First-principles data

Ca2CdAsBi [Cmc21], (100) slab, thickness t = 4.5 Å | HSE06 | computed band gap: 0.65 eV
CaGa4O7 [C2/c], Hg on the Ga site (Hg_Ga) (site 2 of 2), substitution level 1/8 | M06-2X (remark: doubtful) | computed widest band gap in the vicinity of the Fermi level: 4.521 eV
MgZnS2 [Pmn21], (110) slab, thickness t = 10.1 Å | HSE06 | EA: 2.97 eV
V4CrFe3 [P4/mmm] | mBEEF (remark: doubtful) | density of states within about 0.4 eV of the Fermi energy: 0.811 states/eV per atom | spin polarization around the Fermi energy: 15.87 % | maximum local spin moment: 1.802 μ_B
SrTaF7 [P21/m], (010) slab, thickness t = 7.2 Å | r2SCAN+rVV10+SOC | EA: 3.36 eV
Y2Zn4GaAl3 [P-4m2] | optB88-vdW | density of states within about 0.4 eV of the Fermi energy: 0.280 states/eV per atom
RhAl4Ge [I41/amd], (110) slab, thickness t = 6.3 Å | PBEsol | work function φ: 4.54 eV
BaFeP [P4/nmm], (100) slab, thickness t = 13.3 Å | r²SCAN | surface energy: 1.02 J/m^2
BaAu2GaGe [P4/nmm] | TM | density of states within about 0.2 eV of the Fermi energy: 0.462 states/eV per atom
Ni4Si [I4/m], (110) slab, thickness t = 11.5 Å | r2SCAN+rVV10 | work function φ: 4.58 eV
Ta2WMoO11 [R3m], 2D sheet, layer number N = 1 | HSE06 | computed band gap: 4.31 eV
GdZnAsO [P4/nmm], (100) surface, 7.9 Å film | HSEsol | computed band gap: 1.53 eV